Calculations on Ba3B2 in I4/mmm with r2SCAN meta-GGA yield a site magnetic moment (max.) of 0.11 μB, a saturation magnetization of 0.00 T, a Fermi-level spin polarization magnitude of 0.00 % and a lowest energy among non-FM spin configurations, referenced to FM of -19 meV per magnetic atom. Calculations on Ba2O(O2) in P63/mmc with r2SCAN meta-GGA yield a computed E_g of 2.8 eV.